Calculated properties

Calculations on tetragonal MnAs$_2$O$_4$ [P4$_2$/mbc, No. 135] with HSE06 yield a max abs(m) in Mn atomic spheres of 4.18 μ_B. Calculations on rhombohedral Ca$_3$Y$_3$ScSe$_8$ [R-3m, No. 166] with r²SCAN+rVV10 yield a worst-axis resistivity scaling figure of merit ρ$_0$ × λ of 32.9 ×10⁻¹⁶ Ω m².